Task: estimate the DFT-PBEsol result for a free-standing 2D crystal of AsSc3SeTe5.
Answer: computed band gap 0.19 eV

Q: What does HSE06@PBE give for B2NAs (space group P-6m2)?
A: The computed band gap is 0.63 eV.

Task: estimate the MS2 result for LuNbO4 (space group P-4m2).
Answer: computed band gap 1.67 eV

Q: What does BLYP give for ordered CdS0.6Se0.4 (space group R3m) ((0001) biaxial strain, ε = -1%)?
A: The computed band gap is 0.84 eV.